First-principles data

crystal & symmetry & system & theory & net moment [μB/atom] \\
\hline
Zr-Ta-Fe compound ZrTa₂Fe₃ & P4/mmm & FM spin arrangement & SCAN & 0.4 \\